At the r2SCAN meta-GGA level, Sn$_{2}$FeBa$_{3}$O$_{9}$ (space group #164) (uniaxially strained by -1.6% along [11-20]) shows a lattice constant a of 5.771 Å, a lattice constant c of 7.089 Å, a density of 6.981 g/cm³, a mean distance to the nearest neighbour of 2.162 Å, a shortest distance from Fe to its first shell of neighbours of 1.931 Å and a longest distance from Fe to its first shell of neighbours of 2.052 Å. At the SCAN+rVV10 level, ZrTa4Mo (space group Amm2) (+3% biaxial strain in the (010) plane) shows a density of states within about 0.2 eV of the Fermi level of 1.171 states/eV per atom. According to DFT-LDA, TlAgNa$_{2}$F$_{6}$ (space group #146) has a calculated band gap of 1.00 eV. At the DFT (PBEsol) level, PbMgSSe (space group #160) (remark: doubtful) shows a static dielectric constant of 39.4.